rhombohedral LaBiMgSiO6 in R3, rhombohedral by r2SCAN -> shear modulus G 88 GPa, Young's modulus of elasticity 222 GPa